| compound | space group | system | theory | result |
|---|---|---|---|---|
| rhombohedral B2NSb | R3m, #160 | - | PBE | volume 12.3 Å³ per atom |
| Mo2SSe3 | Pmn21 | -2.4% biaxial strain in the (001) plane, other dimensions held | r²SCAN+D3(BJ) | hole mass (harmonic mean over directions) 0.996 m_e; energy relative to the unstrained cell 19.03 meV/atom; mean in-plane stress, positive in tension -6.508 GPa |